r2SCAN predicts that IrLaBa3O6(11-20) in #167 (2 Ba termination above 2 O, from the bulk band edges) has an ionization energy of 2.08 eV.
r2SCAN gives a neutral O vacancy in Sr2Ti7O16 in R-3 (site 6c at 0 0 0.43, O-rich) a formation energy of 3.39 eV.
PBE0 predicts that a magnesium–vacancy defect pair (Mg_In–V_In) in bixbyite indium oxide (remark: Mg_In–v_In(+2) can rearrange into a lower defect; the host may rearrange around Mg_In–v_In(+2); v_In(+2) can rearrange into a lower defect; the host may rearrange around v_In(+2)) has a binding energy (positive = bound) for Mg_In^× + V_In^•• -> (Mg_In-V_In)^•• of 1.01 eV.
r2SCAN with HSE06 band edges gives nitrogen substituting for arsenic (N_As) in Rh2Ti2SbAs in #6 (under growth conditions most conducive to the defect, on the 1a site at (0.25, 0, 0.24)) a formation energy with the Fermi level at midgap of 5.39 eV.
HSE06 gives Zn6Ba3Si4TeO20(010) in #12 (Si2O4 termination above Zn2O2, from the bulk band edges) an electron affinity (EA) of 3.04 eV.
r2SCAN+rVV10 with HSE06 band edges predicts that cobalt substituting for indium (Co_In) in InBiBa2S5 in #36 (remark: further charges may be stable) has a transition level ε(+1/0) measured from the VBM of 0.19 eV, a transition level ε(+1/0) measured down from the CBM of 2.09 eV, a transition level ε(0/−1) measured from the VBM of 0.78 eV and a transition level ε(0/−1) measured down from the CBM of 1.50 eV.
DD-RSH-CAM predicts that a chlorine monovacancy (V_Cl) in Hg2P3Cl in #15 has a transition level ε(+1/−1) measured from the VBM of 1.21 eV and a transition level ε(+1/−1) measured down from the CBM of 0.55 eV.
r2SCAN predicts that a tantalum–yttrium defect pair (Ta_Hf–Y_Zr) in HZO in #7 (ordered arrangement of the alloy atoms) (remark: some electrons of Ta_Hf–Y_Zr(-3) may be the host's own) has a transition level ε(−1/−3) measured from the VBM of 4.41 eV.
HSE06 gives PdCaF6(01-12) in #148 (F termination above 2 F, from the bulk band edges) an ionization energy of 10.54 eV.
r2SCAN gives RuBiO4(11-1) in #15 (O termination above half a plane of Bi and O, from the bulk band edges) an ionization energy of 5.01 eV.
r2SCAN gives luzonite Cu3AsS4(102) (Cu3AsS4 termination above Cu3AsS4) an As surface-atom displacement along the outward normal, referenced to the slab center of 0.15 Å.
r2SCAN gives the (100) surface of KNaEuNbO5 in P4/nmm (ending in 2 O over KNaEuNbO) an O surface-atom displacement along the outward normal, referenced to the slab center of -0.13 Å.
r2SCAN with HSE06 band edges gives Fe on Hf's site in Hf2ON2 in P1 (site 1a at 0.04 0.25 0.78) (remark: further charges may be stable) a number of unpaired spins in charge state +1 of 3, a number of unpaired spins in charge state 0 of 4, a number of unpaired spins in charge state -1 of 5 and a number of unpaired spins in charge state -2 of 4.
r2SCAN with HSE06 band edges gives silicon substituting for arsenic (Si_As) in arsenic pentoxide in #92 (4a position with (x, y, z) = (0.72, 0.72, 0)) (remark: further charges may be stable) a zero-phonon line energy E_ZPL for capture of an electron by the defect with charge 0 of 2.41 eV, a Franck–Condon relaxation energy on electron trapping by the 0 charge state of 1.19 eV, a mean phonon energy Eph for capture of an electron by the 0 charge state of 73 meV, a lower bound on the electron–phonon coupling strength (Huang–Rhys S) for electron capture at defect charge 0 of 16.3, a classical electron capture barrier ΔEb (initial charge 0) of 0.31 eV and a vertical emission energy for radiative electron capture by the 0 state of 1.21 eV.
r2SCAN with HSE06 band edges gives a copper-on-zinc antisite (Cu_Zn) in AlZn2CuS4 in #121 (at the allowed chemical potentials that minimize its formation energy) (remark: further charges may be stable) a formation energy with the Fermi level at midgap of -0.26 eV.
r2SCAN predicts that the (112) surface of CaAg2ZrF8 in I-4 (ending in 3 F over CaAg2ZrF, from the bulk band edges) has an ionization energy of 6.83 eV.
r2SCAN predicts that Mg as a dilute alloying solute in D03 AlCu3 (remark: it replaces Al) has a dissolution enthalpy under solute-saturated conditions of 0.35 eV and a solute-induced volume change of 3.2 Å³ per solute atom.
r2SCAN predicts that the (100) surface of BaZn2Sn2 in P4/nmm (ending in BaZn2Sn2 over BaZn2Sn2) has a surface energy of 0.65 J/m^2.
r2SCAN with HSE06 band edges gives a sulfur-on-boron antisite (S_B) in GaAg2BS4 in #82 a number of unpaired spins in charge state +1 of 0.00, a number of unpaired spins in charge state 0 of 1, a number of unpaired spins in charge state -1 of 0.00, a number of unpaired spins in charge state -2 of 1 and a number of unpaired spins in charge state -3 of 0.00.
r2SCAN gives a randomly mixed alloy of Mg0.875V0.125S in #225 a heat of mixing of 3.6 meV/atom, an enthalpic interaction parameter of 0.065 eV per shared site, a volumetric mass density of 2.84 g/cm^3 and a unit-cell volume increase over the Vegard value of 0.2 %.
HSE06 predicts that ThCu2Ba2S5(10-1) in #12 (half a plane of Cu termination above S and S, from the bulk band edges) has an electron affinity (EA) of 3.71 eV.
HSE06 predicts that LaSeCl(001) in #62 (Cl termination above La, from the bulk band edges) has an ionization energy of 5.73 eV.
r2SCAN with HSE06 band edges predicts that the hydrogen interstitial (H_i) in copper selenophosphate in #31 (at the allowed chemical potentials that minimize its formation energy) has a formation energy with the Fermi level at midgap of 1.61 eV.
r2SCAN gives lithium closo-decaborate(10-11) in #181 (H (out of BH4) termination above half a plane of H, B, LiH, BH3 (out of BH4) and B) a surface energy of 0.13 J/m^2.
r2SCAN gives IrFe3(110) in #123 (half a plane of Fe termination above FeIr) a mean surface energy γ of 2.84 J/m^2 and a mean tensile surface stress averaged over in-plane directions of 2.5 N/m.
r2SCAN+rVV10 gives rock-salt yttrium antimonide(100) in #225 (YSb termination above YSb) a surface energy of 0.75 J/m^2.
DD-RSH-CAM gives nitrogen substituting for sulfur (N_S) in wurtzite-stannite copper zinc germanium sulfide in #31 (2a position with (x, y, z) = (0, 0.68, 0.36)) (remark: further charges may be stable) a transition level ε(0/−1) measured from the VBM of 1.31 eV and a transition level ε(0/−1) measured down from the CBM of 1.01 eV.
r2SCAN+rVV10 gives FeBaP in #129 a bulk interlayer spacing of 10.05 Å and a d_min (interlayer, atom to atom) of 5.04 Å.
r2SCAN+rVV10 predicts that a randomly mixed alloy of Ti(Te0.2425S0.7575)2 in #164 has a volume of 21.8 Å³/atom.
r2SCAN gives Ir2SrP2(0001) in #154 (half a plane of Ir termination above P) an isotropic surface stress f (tensile positive) of 0.7 N/m.
r2SCAN gives the (100) surface of SrLa2O4 in Fd-3m (ending in half a plane of Sr over 2 O) a mean surface energy γ of 0.80 J/m^2, an E − E_VBM of occupied surface states of 0.50 eV, an onset of empty surface states below the bulk CB edge of 0.52 eV and a mean tensile surface stress averaged over in-plane directions of 0.1 N/m.
r2SCAN gives the (01-12) surface of L11 PtCu in R-3m (ending in PtCu over PtCu) an isotropic surface stress f (tensile positive) of 3.0 N/m.